DFT results

r²SCAN predicts that AuBiAs2 (C2/m) has a number of electrons in occupied 4s states per As atom of 1.8, an arsenic 4s band centre (filled states only, Fermi level at zero) of -11.20 eV, a number of electrons in occupied 4p states per As atom of 3.3 and an arsenic 4p band centre (filled states only, Fermi level at zero) of -3.86 eV.
r²SCAN predicts that Au$_2$PdSr (R$\bar{3}$m, rhombohedral) has a number of electrons in occupied 4d states per Pd atom of 9.6, a palladium 4d band centre (filled states only, Fermi level at zero) of -2.49 eV, a number of electrons in occupied 5d states per Au atom of 9.7 and a gold 5d band centre (filled states only, Fermi level at zero) of -4.82 eV.
r2SCAN+rVV10 predicts that Ba$_2$Cl$_6$Mg (P2$_1$/c, monoclinic) has a number of electrons in occupied 5p states per Ba atom of 6.0, a centre of gravity of the occupied Ba 5p states with respect to the top of the valence band of -10.44 eV, a number of electrons in occupied 3p states per Cl atom of 5.8 and a centre of gravity of the occupied Cl 3p states with respect to the top of the valence band of -1.19 eV.
r²SCAN gives Pt$_3$SbSn$_2$ (Cmcm, orthorhombic) a number of electrons in occupied 5s states per Sb atom of 1.7, an antimony 5s band centre (filled states only, Fermi level at zero) of -10.02 eV, a number of electrons in occupied 5p states per Sb atom of 3.2 and an antimony 5p band centre (filled states only, Fermi level at zero) of -4.30 eV.
r2SCAN+U predicts that F$_6$GaV (R$\bar{3}$, rhombohedral) has a number of electrons in occupied 4s states per Ga atom of 0.4, a centre of gravity of the occupied Ga 4s states with respect to the top of the valence band of -8.29 eV, a number of electrons in occupied 4p states per Ga atom of 0.5, a centre of gravity of the occupied Ga 4p states with respect to the top of the valence band of -6.25 eV, a number of electrons in occupied 3d states per V atom of 2.9 and a centre of gravity of the occupied V 3d states with respect to the top of the valence band of -2.21 eV.
r2SCAN+rVV10 gives Ca2CeThP4 (P2/m) a number of electrons in occupied 5d states per Ce atom of 2.3, a number of electrons in occupied 4f states per Ce atom of 1.0, a centre of gravity of the occupied Ce 4f states with respect to the top of the valence band of -0.55 eV, a number of electrons in occupied 6d states per Th atom of 2.5, a number of electrons in occupied 5f states per Th atom of 0.6 and a centre of gravity of the occupied Th 5f states with respect to the top of the valence band of -0.85 eV.
r2SCAN+rVV10 predicts that As$_2$Ca$_6$Pt (P$\bar{6}$2m, hexagonal) has a number of electrons in occupied 5d states per Pt atom of 9.5, a platinum 5d band centre (filled states only, Fermi level at zero) of -2.96 eV, a number of electrons in occupied 4s states per As atom of 1.8, an arsenic 4s band centre (filled states only, Fermi level at zero) of -10.70 eV, a number of electrons in occupied 4p states per As atom of 5.0 and an arsenic 4p band centre (filled states only, Fermi level at zero) of -2.66 eV.
r²SCAN predicts that SiY$_2$Zn$_3$ (Pmm2, orthorhombic) has a number of electrons in occupied 4d states per Y atom of 2.4, an yttrium 4d band centre (filled states only, Fermi level at zero) of -2.03 eV, a number of electrons in occupied 3d states per Zn atom of 9.9, a zinc 3d band centre (filled states only, Fermi level at zero) of -7.44 eV, a number of electrons in occupied 3p states per Si atom of 3.6 and a silicon 3p band centre (filled states only, Fermi level at zero) of -2.68 eV.
r²SCAN predicts that CoNiP$_2$ (Pmc2$_1$, orthorhombic) has a number of electrons in occupied 3d states per Co atom of 8.0, a cobalt 3d band centre (filled states only, Fermi level at zero) of -2.59 eV, a number of electrons in occupied 3d states per Ni atom of 8.8, a nickel 3d band centre (filled states only, Fermi level at zero) of -3.09 eV, a number of electrons in occupied 3p states per P atom of 3.6 and a phosphorus 3p band centre (filled states only, Fermi level at zero) of -5.22 eV.
r²SCAN gives Ba5Ga2Al3Sn (P-6m2) a number of electrons in occupied 5p states per Ba atom of 6.0, a barium 5p band centre (filled states only, Fermi level at zero) of -14.02 eV, a number of electrons in occupied 4s states per Ga atom of 1.4, a gallium 4s band centre (filled states only, Fermi level at zero) of -5.61 eV, a number of electrons in occupied 4p states per Ga atom of 2.8 and a gallium 4p band centre (filled states only, Fermi level at zero) of -1.74 eV.
r2SCAN+U predicts that Mg2Mn3O8 (R-3m) has a number of electrons in occupied 3d states per Mn atom of 4.8, a centre of gravity of the occupied Mn 3d states with respect to the top of the valence band of -3.76 eV, a number of electrons in occupied 2p states per O atom of 5.1 and a centre of gravity of the occupied O 2p states with respect to the top of the valence band of -2.65 eV.
r2SCAN+rVV10 gives C13H13ClN2O (P-1) a number of electrons in occupied 2p states per N atom of 3.3, a centre of gravity of the occupied N 2p states with respect to the top of the valence band of -6.53 eV, a number of electrons in occupied 3p states per Cl atom of 5.7 and a centre of gravity of the occupied Cl 3p states with respect to the top of the valence band of -1.83 eV.
r2SCAN+rVV10 predicts that BiBr$_6$InSn (P$\bar{3}$1c, trigonal) has a number of electrons in occupied 6s states per Bi atom of 2.0, a centre of gravity of the occupied Bi 6s states with respect to the top of the valence band of -10.86 eV, a number of electrons in occupied 6p states per Bi atom of 2.0, a number of electrons in occupied 5s states per In atom of 1.9, a centre of gravity of the occupied In 5s states with respect to the top of the valence band of -2.86 eV and a number of electrons in occupied 5p states per In atom of 0.8.
r²SCAN predicts that GaMoTi$_3$ (Cmcm, orthorhombic) has a number of electrons in occupied 4p states per Ga atom of 2.7 and a gallium 4p band centre (filled states only, Fermi level at zero) of -2.71 eV.
r2SCAN+rVV10 predicts that LaSe$_8$Y$_6$ (Fm$\bar{3}$m, cubic) has a number of electrons in occupied 5d states per La atom of 2.1, a number of electrons in occupied 4f states per La atom of 0.2, a lanthanum 4f band centre (filled states only, Fermi level at zero) of -2.98 eV, a number of electrons in occupied 4d states per Y atom of 2.1, a number of electrons in occupied 4p states per Se atom of 4.6 and a selenium 4p band centre (filled states only, Fermi level at zero) of -4.65 eV.
r2SCAN+rVV10 gives BaLaPtTe3 (Cmcm) a number of electrons in occupied 5p states per Ba atom of 6.0, a barium 5p band centre (filled states only, Fermi level at zero) of -13.49 eV, a number of electrons in occupied 5d states per La atom of 2.1, a number of electrons in occupied 4f states per La atom of 0.2, a lanthanum 4f band centre (filled states only, Fermi level at zero) of -1.31 eV and a number of electrons in occupied 5d states per Pt atom of 9.2.
r2SCAN+rVV10 gives CsS$_2$Tm (R$\bar{3}$m, rhombohedral) a number of electrons in occupied 5p states per Cs atom of 5.9, a centre of gravity of the occupied Cs 5p states with respect to the top of the valence band of -8.11 eV, a number of electrons in occupied 5d states per Tm atom of 1.8, a number of electrons in occupied 3p states per S atom of 4.9 and a centre of gravity of the occupied S 3p states with respect to the top of the valence band of -1.49 eV.
r2SCAN+U gives Br$_4$TlU (C2/c, monoclinic) a number of electrons in occupied 6s states per Tl atom of 2.0, a centre of gravity of the occupied Tl 6s states with respect to the top of the valence band of -4.68 eV, a number of electrons in occupied 6p states per Tl atom of 0.7, a number of electrons in occupied 6d states per U atom of 2.0, a number of electrons in occupied 5f states per U atom of 3.0 and a centre of gravity of the occupied U 5f states with respect to the top of the valence band of -0.68 eV.
r²SCAN predicts that CuGaNi$_{14}$ (Amm2, orthorhombic) has a number of electrons in occupied 4p states per Ga atom of 2.7 and a gallium 4p band centre (filled states only, Fermi level at zero) of -4.57 eV.
r2SCAN+U gives Cu$_4$O$_9$P$_2$ (P$\bar{1}$, triclinic) a number of electrons in occupied 3d states per Cu atom of 9.2, a centre of gravity of the occupied Cu 3d states with respect to the top of the valence band of -3.19 eV, a number of electrons in occupied 3p states per P atom of 1.0, a centre of gravity of the occupied P 3p states with respect to the top of the valence band of -5.56 eV, a number of electrons in occupied 2p states per O atom of 5.1 and a centre of gravity of the occupied O 2p states with respect to the top of the valence band of -3.32 eV.
r²SCAN gives CrGaNi$_6$ (P4/mmm, tetragonal) a number of electrons in occupied 3d states per Cr atom of 5.1, a chromium 3d band centre (filled states only, Fermi level at zero) of -2.58 eV, a number of electrons in occupied 3d states per Ni atom of 8.8, a nickel 3d band centre (filled states only, Fermi level at zero) of -2.08 eV, a number of electrons in occupied 4s states per Ga atom of 1.3 and a gallium 4s band centre (filled states only, Fermi level at zero) of -7.63 eV.
r²SCAN gives SeY (P6$_3$/mmc, hexagonal) a number of electrons in occupied 4d states per Y atom of 2.2, a number of electrons in occupied 4p states per Se atom of 4.6 and a selenium 4p band centre (filled states only, Fermi level at zero) of -5.20 eV.
r²SCAN gives RhTe (P63/mmc) a number of electrons in occupied 4d states per Rh atom of 8.3, a rhodium 4d band centre (filled states only, Fermi level at zero) of -2.72 eV, a number of electrons in occupied 5s states per Te atom of 1.8, a tellurium 5s band centre (filled states only, Fermi level at zero) of -12.62 eV, a number of electrons in occupied 5p states per Te atom of 4.0 and a tellurium 5p band centre (filled states only, Fermi level at zero) of -4.68 eV.
r²SCAN gives Ca$_3$P$_4$Rh$_4$ (Immm, orthorhombic) a number of electrons in occupied 4d states per Rh atom of 8.5, a rhodium 4d band centre (filled states only, Fermi level at zero) of -3.04 eV, a number of electrons in occupied 3p states per P atom of 3.8 and a phosphorus 3p band centre (filled states only, Fermi level at zero) of -4.35 eV.
r²SCAN gives Ga$_3$Ni$_4$SnSr$_2$ (P$\bar{4}$m2, tetragonal) a number of electrons in occupied 5s states per Sn atom of 1.4, a tin 5s band centre (filled states only, Fermi level at zero) of -7.62 eV, a number of electrons in occupied 5p states per Sn atom of 3.0 and a tin 5p band centre (filled states only, Fermi level at zero) of -3.05 eV.
r²SCAN predicts that BaBiCaLaO$_6$ (P4$_2$/nnm, tetragonal) has a number of electrons in occupied 5p states per Ba atom of 5.9, a centre of gravity of the occupied Ba 5p states with respect to the top of the valence band of -10.53 eV, a number of electrons in occupied 5d states per La atom of 1.1, a centre of gravity of the occupied La 5d states with respect to the top of the valence band of -1.88 eV, a number of electrons in occupied 4f states per La atom of 0.2 and a centre of gravity of the occupied La 4f states with respect to the top of the valence band of -0.85 eV.
r²SCAN gives Ru$_3$Ta$_2$V (Pmma, orthorhombic) a number of electrons in occupied 5d states per Ta atom of 3.8, a tantalum 5d band centre (filled states only, Fermi level at zero) of -3.18 eV, a number of electrons in occupied 3d states per V atom of 3.7, a vanadium 3d band centre (filled states only, Fermi level at zero) of -2.82 eV, a number of electrons in occupied 4d states per Ru atom of 7.3 and a ruthenium 4d band centre (filled states only, Fermi level at zero) of -3.29 eV.
r2SCAN+rVV10 gives S$_5$Tl$_2$U$_2$ (Cmce, orthorhombic) a number of electrons in occupied 3p states per S atom of 4.4 and a centre of gravity of the occupied S 3p states with respect to the top of the valence band of -2.77 eV.
r²SCAN predicts that Y8Co5 (P21/c) has a number of electrons in occupied 4d states per Y atom of 2.1, an yttrium 4d band centre (filled states only, Fermi level at zero) of -1.55 eV, a number of electrons in occupied 3d states per Co atom of 7.9 and a cobalt 3d band centre (filled states only, Fermi level at zero) of -2.08 eV.
r²SCAN gives YCoNi2Ga4 (R-3m) a number of electrons in occupied 4d states per Y atom of 2.1, an yttrium 4d band centre (filled states only, Fermi level at zero) of -2.20 eV, a number of electrons in occupied 3d states per Co atom of 7.9, a cobalt 3d band centre (filled states only, Fermi level at zero) of -2.22 eV, a number of electrons in occupied 3d states per Ni atom of 8.9 and a nickel 3d band centre (filled states only, Fermi level at zero) of -2.11 eV.
r2SCAN+rVV10 predicts that AcAgSrTe$_3$ (P2$_1$/m, monoclinic) has a number of electrons in occupied 4d states per Ag atom of 9.9, a centre of gravity of the occupied Ag 4d states with respect to the top of the valence band of -3.95 eV, a number of electrons in occupied 6d states per Ac atom of 1.9, a number of electrons in occupied 5f states per Ac atom of 0.5, a centre of gravity of the occupied Ac 5f states with respect to the top of the valence band of -2.54 eV and a number of electrons in occupied 5s states per Te atom of 1.7.
r²SCAN gives Nb$_4$RuV (P4/mmm, tetragonal) a number of electrons in occupied 4d states per Nb atom of 4.2, a niobium 4d band centre (filled states only, Fermi level at zero) of -2.12 eV, a number of electrons in occupied 3d states per V atom of 3.9, a vanadium 3d band centre (filled states only, Fermi level at zero) of -1.22 eV, a number of electrons in occupied 4d states per Ru atom of 7.3 and a ruthenium 4d band centre (filled states only, Fermi level at zero) of -3.11 eV.